{"compound": "oxygen-vacancy–fluorine complex near the interface of an amorphous SiO2 film on amorphous InGaZnO4", "system": "in the amorphous InGaZnO4, 1.3 Å away from interface 1", "method": "HSE06", "remark": "one site in one model; a lower structure may be missing; not checked against measurements", "binding energy (positive if bound) relative to interstitial F 5.1 Å into the amorphous InGaZnO4 (Fermi level at the VBM of amorphous InGaZnO4) [eV]": -1.20, "binding energy (positive if bound) relative to interstitial F 5.1 Å into the amorphous InGaZnO4 (Fermi level at mid-gap of amorphous InGaZnO4) [eV]": 1.42, "binding energy (positive if bound) relative to interstitial F 5.1 Å into the amorphous InGaZnO4 (Fermi level at the CBM of amorphous InGaZnO4) [eV]": 1.83}